According to r2SCAN ΔSCF on r2SCAN+rVV10 geometries, a C atom (in a molecule with no bond to the surface; bonded to 3 H and Si; one of 3 alike) of intact adsorbed SiMe3(OMe) on silanol-terminated SiO2 (α-cristobalite, (101) face) with 4.9 single ≡Si–OH sites per nm² (surface concentration Γ = 0.61 nm⁻²) (remark: its lab check passed, but had no case like this) has a C 1s binding energy (referenced to the vacuum level of the adsorbate-free surface, calibrated to one measured line) of 289.78 eV.